Computed values

## rhombohedral CoPtSi$_4$ (R$\bar{3}$m), (11$\bar{2}$0) face, 7.8 Å film
PBE results
surface energy: 1.35 J/m2

## orthorhombic titanium monosilicide (TiSi) (Cmmm), (100) face, 14.5 Å film
RPBE results
remark: doubtful: it includes the strain energy of another functional's geometry
surface energy: 1.39 J/m2

## HfZrMo2Si2 (Pmc21), neutral Hf vacancy, 24-atom cell
PBEsol results
density of states within about 0.4 eV of the Fermi level: 0.412 states/eV per atom

## rhombohedral Ga$_3$In$_2$Sb$_5$ (R3m), germanium-for-antimony substitution (GeSb) (site 5 of 5), 5% Ge
PBEsol results
lattice constant a: 4.405 Å
lattice constant c: 54.55 Å
mean distance from the doped site to its 4 nearest neighbours: 2.526 Å
change in volume per atom: -1.323 %